Computed values

* Pd2GeSi (P21): r²SCAN average of the 13 shortest interatomic distances from the Pd site 2.911 Å